Calculated properties

| Formula | Symmetry | Method | Magnetic moment [μB per atom] |
|---|---|---|---|
| La2BiFe3O9 | P3c1 | r2SCAN+U | 0.00 |
| MgCd7Te16 | P-4 | r2SCAN+rVV10 | 0.00 |